Simulation summary

NiGeO$_2$ (Pnma, #62) by HSE06+D3 (remark: relaxed again to a c axis 17% shorter than its try's) → B$_0$ 48 GPa, HSE06 shear modulus G 32 GPa, HSE06 Young's modulus 80 GPa